Calculated properties

formula; case; functional; remark; result
silicon-rich amorphous SiN:H containing 13 at.% hydrogen (modeled as Si₅₂N₅₆H₁₆); reaction Si-N + HF → Si-F + H-N of one molecule with one Si-N bond, at one 1.75 Å bond picked for a low transition state, with the attacked Si bonded to 3 N and 1 Si, and the leaving N to 3 Si at angles of 113° and 116° to the bond, in the product; r2SCAN+rVV10; "the glass is a bond-switching model; the attacked bond doesn't fully break"; "leaving-group distance d(Si–N_lg) at the attacked Si 1.89 angstrom; separation between the Si under attack and the incoming molecule's F 1.76 angstrom; internuclear distance r from the transferred H to the F of the attacking molecule 2.05 angstrom; N···H distance (leaving atom to transferred atom) 1.02 angstrom"
SiBCN (amorphous, 8 at% H, model formula Si₂₈B₂₄N₅₄C₈H₁₀); reaction Si-N + NH3 → Si-NH2 + H-N of one molecule with one Si-N bond, at one 1.71 Å bond picked for a low transition state, with the attacked Si bonded to 2 N and 1 C, and the leaving N to 3 Si at angles of 112° and 114° to the bond, with the molecule beside it, before it reacts; r2SCAN+rVV10; the glass is a bond-switching model; "leaving-group distance d(Si–N_lg) at the attacked Si 1.75 angstrom; separation between the Si under attack and the incoming molecule's N 1.86 angstrom; internuclear distance r from the transferred H to the N of the attacking molecule 1.02 angstrom; N···H distance (leaving atom to transferred atom) 2.77 angstrom"
SiOCN (amorphous, 11 at% H, model formula Si₄₀O₄₀N₁₈C₁₀H₁₄); reaction Si-N + HF → Si-F + H-N of one molecule with one Si-N bond, at one 1.77 Å bond picked as typical, with the attacked Si bonded to 1 O, 2 N and 1 C, and the leaving N to 3 Si at angles of 107° and 122° to the bond, in the product; r2SCAN+rVV10; "the glass is a bond-switching model; the molecule splits at another bond first; the attacked bond doesn't fully break"; "leaving-group distance d(Si–N_lg) at the attacked Si 1.97 angstrom; separation between the Si under attack and the incoming molecule's F 1.74 angstrom; internuclear distance r from the transferred H to the F of the attacking molecule 2.14 angstrom; N···H distance (leaving atom to transferred atom) 1.03 angstrom"
amorphous Si3N4; reaction Si-N + NH3 → Si-NH2 + H-N of one molecule with one Si-N bond, at one 1.74 Å bond picked as typical, with the attacked Si bonded to 4 N, and the leaving N to 3 Si at angles of 118° and 124° to the bond, with the molecule beside it, before it reacts; r2SCAN+rVV10; "a learned potential made the glass; other bonds change too"; "leaving-group distance d(Si–N_lg) at the attacked Si 1.75 angstrom; separation between the Si under attack and the incoming molecule's N 4.92 angstrom; internuclear distance r from the transferred H to the N of the attacking molecule 1.06 angstrom; N···H distance (leaving atom to transferred atom) 5.58 angstrom"
non-crystalline SiCN hydrogenated to 39 at.% H (cell formula Si₃₆N₂₂C₂₈H₅₄); reaction Si-N + H2S → Si-SH + H-N of one molecule with one Si-N bond, at one 1.71 Å bond picked for a low transition state, with the attacked Si bonded to 4 N, and the leaving N to 1 H and 2 Si at angles of 112° and 127° to the bond, at the transition state; r2SCAN+rVV10; "the glass is a bond-switching model; the attacked bond doesn't fully break; a higher saddle may lie on the way; the product is barely a minimum"; "leaving-group distance d(Si–N_lg) at the attacked Si 1.82 angstrom; separation between the Si under attack and the incoming molecule's S 2.80 angstrom; internuclear distance r from the transferred H to the S of the attacking molecule 2.26 angstrom; N···H distance (leaving atom to transferred atom) 1.04 angstrom"